We ran HSE on a neutral native W interstitial (W(i)) in ordered WS0.25Te1.75 (space group Pm) (pure-element reservoirs, 24-atom supercell) (remark: doubtful: it includes the strain energy of another functional's geometry) and found that its formation energy is 3.9 eV. When Re replacing Nb (Re(Nb)) in L12 NbIr3 (1 in every 8 substituted) is calculated with GGA-PBEsol, the density of states within about 0.4 eV of the Fermi level is 0.470 states/eV per atom. When a neutral Zr vacancy in Ra2ZrO4 (space group I4/mmm) (35-atom cell, from the pure elements) is calculated with r²SCAN, the formation energy is 16.3 eV. When a (110) film of Cs2Rh2NiS4 (≈8-Å-thick layer with the outermost S substituted by Se, indices in the ordered crystal's lattice basis) is calculated with GGA-PBEsol, the calculated band gap is 0.0 eV. When CaAg2In (space group P63/mmc) is calculated with GGA-PBEsol, the calculated band gap is 0.0 eV. When the (100) surface of Y2Pt2In (space group P4/mbm) (3.8 Å film) is calculated with r²SCAN+SOC, the calculated band gap is 0.0 eV. When the (110) surface plane of NiGaO3 (space group R-3) (8.0 Å slab) is calculated with HSE (remark: doubtful: it includes the strain energy of another functional's geometry), the surface energy is 1.1 J/m2. We ran SCAN+rVV10 on the (11-20) surface plane of Li2MgZnN2 (space group R3m) (5.2 Å slab) (remark: doubtful: it includes the strain energy of another functional's geometry) and found that its surface energy is 1.5 J/m2. When the (010) surface plane of R-Nb2O5 (space group C2/m) (3.8 Å slab) is calculated with MACE-MPA-0 (machine-learned potential), the surface energy is 0.6 J/m2. We ran r²SCAN on CoAuSn2 (space group P-3m1) and found that its lattice constant a is 4.089 Å and its lattice constant c is 5.323 Å. When Se replacing P (Se(P)) (site 2 of 2) in Cd2Sn2P3Sb (space group C2) (1 in every 12 substituted) is calculated with PET-MAD-S 1.6 (machine-learned potential), the substitution energy is -0.5 eV. When the (100) surface plane of BaIrGe (space group P4/nmm) (10.5 Å slab) is calculated with r²SCAN+SOC, the work function is 2.5 eV. When a sheet of Y2CBr2 (space group R-3m) (2-layer) is calculated with HSEsol+SOC, the calculated band gap is 1.5 eV. We ran r²SCAN on K replacing Ba (K(Ba)) in BaZn2Sb2 (space group Pnma) (K doping level: 25%) and found that its lattice constant a is 10.69 Å, its lattice constant b is 4.481 Å, its lattice constant c is 11.61 Å, its mean distance from the doped site to its 16 nearest neighbours is 3.776 Å and its change in volume per atom is -0.479 %. When LiTi3O6 (space group R3) is calculated with mBEEF, the density of states within about 0.4 eV of the Fermi level is 0.361 states/eV per atom, the spin polarisation near the Fermi level is 48.83 % and the largest spin moment on one atom is 0.417 μB. We ran GGA-PBEsol on Nb replacing Sc (Nb(Sc)) in thortveitite (Sc2Si2O7) (space group C2/m) (1 in every 6 substituted) and found that its substitution energy is 5.0 eV. When Ta3Mo5 (space group I4/mmm) is calculated with HSE, the density of states within about 0.2 eV of the Fermi level is 0.428 states/eV per atom. We ran GGA-PBEsol on a neutral Al vacancy defect (Vac(Al)) (site 2 of 3) in NbRuCoAl (space group P4mm) (48-atom simulation cell) (remark: not the ground state; doubtful) and found that its net spin moment of the cell is 6.77 μB. We ran HSE on the (001) surface plane of TaV2Si6 (space group C222) (6.4 Å slab) and found that its work function is 4.3 eV. When Ni substituting for Pt in Ta4Pt (space group I4/m) (1 in 5) is calculated with GGA-PBEsol, the substitution energy is 1.5 eV. When Zn2Pt3Si (space group R-3m) is calculated with GGA-PBEsol, the bulk modulus is 186 GPa. When TaNb3Fe12 (space group Im-3m) is calculated with PBEsol+DMFT, the calculated band gap is 0.0 eV. We ran GGA-PBEsol on a neutral C vacancy (next to 2 Mo, 1 Nb and 3 Ti) in Ti4NbMo3C4 (space group R3m) (24-atom cell) and found that its density of states within about 0.4 eV of the Fermi level is 0.789 states/eV per atom. We ran N12 on the (001) surface plane of Pd8InSn2 (space group Immm) (18.2 Å slab) (remark: doubtful) and found that its density of states within about 0.2 eV of the Fermi level is 0.348 states/eV per atom.